Formula	Symmetry	Case	Functional	Elastic stiffness coefficient c33 [GPa]	Elastic stiffness coefficient c44 [GPa]	Polycrystalline Poisson's ratio ν (Hill average)	Longitudinal wave speed cL in a polycrystal [km/s]	S-wave velocity of the polycrystalline material [km/s]	θD from the mean sound velocity [K]
Zr4C3P	R-3m	-	HSE06 hybrid DFT	390.5	167.3	0.206	8.058	4.906	666.8
RbCdBiBr6	P312	in the unit cell of CsCdBiBr6	HSE06 hybrid DFT	7.23	2.33	0.301	1.801	0.961	91.63
NbNi7	P-6m2	-	HSE06 hybrid DFT	390.2	60.84	0.336	5.911	2.940	439.0
InHBr2	I4/mcm	-	WC	17.23	7.08	0.335	2.575	1.283	144.2